{"compound": "ordered In0.75Ga0.25Te0.5Se0.5", "space_group": "Cm, no. 8", "method": "r²SCAN+D3(BJ)", "electron band mass [m_e]": 0.15}
{"compound": "P2ScTi", "space_group": "R-3m, no. 166", "system": "at 20 GPa", "method": "AM05", "DOS within ~0.2 eV of EF [states/eV per atom]": 0.443, "Fermi velocity averaged over the Fermi surface [10⁵ m/s]": 4.931}